Calculated properties

crystal & method & shortest nearest-neighbor distance across the interface [Å] & interfacial dipole shift [eV] \\
\hline
Pnma Co2Si(100) on R-3m BaNiF6(10-10) & r²SCAN+rVV10 & 1.73 & -2.77 \\